Q: What does MACE-MPA-0 (machine-learned potential) give for CoFeNi [P3m1]?
A: The formation energy is 0.03 eV/atom.

Task: estimate the MACE-MPA-0 (machine-learned potential) result for Cd3Nb [Pm-3m].
Answer: formation energy 0.15 eV/atom

Q: What does r2SCAN meta-GGA give for NbS8VW [Cm] (remark: doubtful: it includes the strain energy of another functional's geometry)?
A: The formation energy is -0.55 eV/atom.

Q: What does DFT (PBE) give for AgAu4Sb [P-6m2]?
A: The formation energy is 0.03 eV/atom.

Task: estimate the r2SCAN+rVV10 result for zinc monoxide (ZnO) (remark: doubtful: it includes the strain energy of another functional's geometry).
Answer: formation energy -1.69 eV/atom
In experiments on ZnO (P63mc), the formation enthalpy is -348.28 kJ/mol, or -1.8048 eV/atom (zincite, 298 K).

Task: estimate the PBE+D3(BJ) result for AlB7N8 [Cmm2].
Answer: formation energy -1.11 eV/atom

Task: estimate the PET-OMat-S (machine-learned potential) result for BeBi3PS4 [P-43m].
Answer: formation energy -0.19 eV/atom

Task: estimate the PW91 result for argutite (germanium(IV) oxide) (remark: doubtful: it includes the strain energy of another functional's geometry).
Answer: formation energy -1.61 eV/atom
Measurements on it find a formation enthalpy of -2 eV/atom (tetragonal, 298 K).

Q: What does DFT (PBE) give for Mn3Ni [Pm-3m] (remark: not the ground state)?
A: The formation energy is 0.03 eV/atom.

Q: What does DFT (PBEsol) give for Sc2InGaAl2N6 [C2]?
A: The formation energy is -1.06 eV/atom.

Task: estimate the SevenNet-l3i5 (machine-learned potential) result for Mn3Ni3SbP2 [P-6].
Answer: formation energy -0.41 eV/atom

Q: What does SevenNet-l3i5 (machine-learned potential) give for rhombohedral lanthanum gallium oxide (initial symmetry R-3c)?
A: The formation energy is -2.68 eV/atom.